Calculated properties

With r2SCAN+DMFT at 600 K with a fixed double counting, paramagnetic, we obtain for TiV2C2 (space group R-3m) (double counting: fixed, bands: r2scan, kelvin: 600) an energy gap from paramagnetic DMFT of 0.0 eV, a DMFT mass renormalization of 1.17, a long-time local moment from DMFT of 0.05 Bohr magnetons and an instantaneous local moment from dynamical mean-field theory of 1.715 Bohr magnetons. Calculations on NaRh2O4 (space group Fd-3m) (double counting: following, bands: r2scan, kelvin: 600) with r2SCAN+DMFT at 600 K, paramagnetic yield an energy gap from paramagnetic DMFT of 0.0 eV, a DMFT mass renormalization of 1.24, a DMFT electronic specific heat coefficient per formula unit of 28.5 mJ/(mol K²), a largest long-lived local moment along one axis in paramagnetic DMFT of 0.23 Bohr magnetons and a maximum DMFT instantaneous local moment √⟨m_z²⟩ of 1.19 Bohr magnetons.